YbMg [Pm-3m]
functional: r²SCAN
modulus of rigidity (G): 17 GPa
elastic modulus: 42 GPa

FeCuO2 [I-4m2]
functional: r²SCAN
ΔEf: -1.15 eV/atom
experiment: FeCuO2 (R-3m): formation enthalpy = -127.3 kcal/mol (single crystal, 298 K)